Calculated properties

According to r²SCAN+rVV10, a neutral Cs self-interstitial (Cs_i) in cubic caesium cadmium chloride (40-atom supercell, referenced to the pure elements) has a defect formation energy of 0.54 eV.
At the HSE06 hybrid DFT level, a neutral Se vacancy defect (Vac_Se) (next to 2 Cu and 2 Rh) in RhCu2Se4 (P2/m, no. 10) (28-atom supercell, referenced to the pure elements) (remark: doubtful: it includes the strain energy of another functional's geometry) shows a defect formation energy of 1.53 eV.
According to MACE-MPA-0 (machine-learned potential), a neutral H interstitial in La2CoZnBi (P4/mmm) (30-atom cell, from the pure elements) has a defect formation energy of 0.43 eV.
According to r2SCAN meta-GGA, a neutral S vacancy defect (Vac_S) (next to 2 Cd, 1 Hg and 1 Mg) in HgCd3Mg2S6 (Cm, no. 8) (36-atom supercell, referenced to the pure elements) has a defect formation energy of 2.41 eV.
According to BLYP, a neutral Si vacancy defect (Vac_Si) in AuSiAs (P1, no. 1) (36-atom supercell, referenced to the pure elements) (remark: doubtful: it includes the strain energy of another functional's geometry) has a defect formation energy of 1.38 eV.
According to DFT (PBEsol), a neutral N vacancy defect (Vac_N) (site 4 of 4) in Hf4CN3 (C2/m, no. 12) (48-atom supercell, referenced to the pure elements) has a defect formation energy of 3.25 eV.
According to DFT-LDA, a neutral S interstitial in Mo5S6Se4 (Cm) (30-atom cell, from the pure elements) (remark: doubtful: it includes the strain energy of another functional's geometry) has a defect formation energy of 2.58 eV.
At the r2SCAN meta-GGA level, a neutral P vacancy defect (Vac_P) (4-fold site) in InCa3Na3P4 (P63mc, no. 186) (44-atom supercell, referenced to the pure elements) shows a defect formation energy of 3.46 eV.
At the HSE06 hybrid DFT level, a neutral Y vacancy defect (Vac_Y) (site 1 of 2) in Y4SnC2Bi (P-6m2, no. 187) (32-atom supercell, referenced to the pure elements) (remark: doubtful: it includes the strain energy of another functional's geometry) shows a defect formation energy of 5.04 eV.
According to N12, a neutral O vacancy defect (Vac_O) (site 1 of 3) in Fe-langasite Ba3Fe3Si2TaO14 (46-atom supercell, referenced to the pure elements) (remark: not the ground state; doubtful: it includes the strain energy of another functional's geometry) has a defect formation energy of 5.50 eV.
At the PET-OMat-S (machine-learned potential) level, a neutral Se vacancy defect (Vac_Se) in a sheet of bismuth selenobromide (36-atom supercell, referenced to the pure elements) shows a defect formation energy of 1.99 eV.
At the PET-OMat-S (machine-learned potential) level, neutral antisite Y on the Sn sublattice (Y_Sn) in SnRh2Y (P4/mmm, no. 123) (32-atom supercell, referenced to the pure elements) shows a defect formation energy of -0.21 eV.